Calculated properties

Na3As-type trisodium phosphide, -1% equibiaxial strain in (0001) by PBEsol → strain normal to the (0001) plane 0.223 %
HfSiC2 (P3m1), -0.8% uniaxial strain along [1-100] by PBEsol (remark: doubtful) → hole mass (harmonic mean over directions) 0.828 m_e
AgAlS2 (P3m1), +1.5% uniaxial strain along [0001], other dimensions held by GW (G0W0 from PBE) → theoretical smallest direct gap 2.733 eV; vs lab value: unstrained AgAlS2 (chalcopyrite, I-42d): band gap 3.13 eV
B2AsSb (No. 115), -1.5% equibiaxial strain in (001) by PET-OMAD-S+D3(BJ) (machine-learned potential) → volume 14.9 Å³ per atom
Be2TeSe (No. 115) by PBEsol → shear modulus (Hill average) 46.05 GPa, Young's modulus (Hill average) 112.8 GPa, highest zone-centre vibration of the computed cell 590.0 cm⁻¹, energy of mixing from BeTe and BeSe in the F-43m structure 37.38 meV/atom, Poisson's ratio (Hill average) 0.225, longitudinal speed of sound in a polycrystal 5.203 km/s
fluorite-type Sn2Pt, +1.5% [111] uniaxial strain by PBE → density of states within about 0.2 eV of the Fermi level 0.345 states/eV per atom, mean Fermi velocity 8.828 10⁵ m/s
NiHf2 (No. 140) by PBE → density of states within about 0.2 eV of the Fermi level 0.987 states/eV per atom
AlScIn2N4 (R-3m) by PET-OMAD-S (machine-learned potential) → shear modulus (Hill average) 108.5 GPa, Young's modulus (Hill average) 275.5 GPa, elastic constant C11 355.5 GPa, elastic constant C12 137.6 GPa, elastic constant C13 101.4 GPa, elastic constant C33 404.1 GPa